Computed values

* monoclinic SnYTe3 in C2/m: r2SCAN+rVV10 Y 4d contribution to N(EF) in states per eV per Y atom 0.044, Sn 5s contribution to N(EF) in states per eV per Sn atom 0.043, Sn 5p contribution to N(EF) in states per eV per Sn atom 0.029, Te 5s contribution to N(EF) in states per eV per Te atom 0.002, Te 5p contribution to N(EF) in states per eV per Te atom 0.057
* tetragonal PdNb8 in I4/mmm: r2SCAN Nb 4d contribution to N(EF) in states per eV per Nb atom 0.77, Pd 4d contribution to N(EF) in states per eV per Pd atom 0.20
* hexagonal AlInZr4N2 in P-6m2: r2SCAN Zr 4d contribution to N(EF) in states per eV per Zr atom 0.57, In 5s contribution to N(EF) in states per eV per In atom 0.010, In 5p contribution to N(EF) in states per eV per In atom 0.16, Al 3p contribution to N(EF) in states per eV per Al atom 0.19, N 2p contribution to N(EF) in states per eV per N atom 0.057
* Ni2Si in Pnma: r2SCAN Ni 3d contribution to N(EF) in states per eV per Ni atom 0.50, Si 3p contribution to N(EF) in states per eV per Si atom 0.30
* tetragonal Cu2MgSc3 in P4/mmm: r2SCAN Sc 3d contribution to N(EF) in states per eV per Sc atom 0.85, Cu 3d contribution to N(EF) in states per eV per Cu atom 0.11
* tetragonal Al6RhSr in P4/mmm: r2SCAN Sr 4d contribution to N(EF) in states per eV per Sr atom 0.34, Rh 4d contribution to N(EF) in states per eV per Rh atom 0.27, Al 3p contribution to N(EF) in states per eV per Al atom 0.28
* cubic Mg6Si2N in Fm-3m: r2SCAN Si 3p contribution to N(EF) in states per eV per Si atom 1.25, N 2p contribution to N(EF) in states per eV per N atom 0.19
* orthorhombic CuZrHfGe4 in Cmcm: r2SCAN Hf 5d contribution to N(EF) in states per eV per Hf atom 0.33, Zr 4d contribution to N(EF) in states per eV per Zr atom 0.59, Cu 3d contribution to N(EF) in states per eV per Cu atom 0.11, Ge 4s contribution to N(EF) in states per eV per Ge atom 0.016, Ge 4p contribution to N(EF) in states per eV per Ge atom 0.17